Calculated properties

Formula, Symmetry, Case, Theory, Unit cell dimension a [angstrom], b [angstrom], c lattice constant [angstrom], avg. dopant–NN distance (2 neighbors) [angstrom], Change in cell volume per atom [%]
magnesium tetraphosphide, P-1, "As incorporated on the P sublattice (4-fold site), substituted fraction x = 1/24", r2SCAN, 5.117, 5.186, 7.580, 2.295, 0.736